KNbN2 (potassium niobium nitride) (I-42d); PBE; E_form: -0.8 eV per atom
Ba1 Li1 O4 P1 (P63); r2SCAN; E_form: -2.9 eV per atom
Be1 O6 P2 (P6222); r2SCAN; E_form: -2.5 eV per atom
NaF·3H2O (Cm); r2SCAN+rVV10; E_form: -1.4 eV per atom
LaLuS3 (lanthanum lutetium sulfide) (Cmcm); r2SCAN; E_form: -2.4 eV per atom
K2LiV3O9 (potassium lithium vanadium oxide) (Pna21); r2SCAN+U; E_form: -2.4 eV per atom
CoThBr6 (R-3); r2SCAN+U; E_form: -1.4 eV per atom
Al1 Li1 O4 Si1 (I212121); r2SCAN; E_form: -3.0 eV per atom [lab value: Al1 Li1 O4 Si1 (eucryptite): formation enthalpy = -507.1 kcal/mol (298 K)]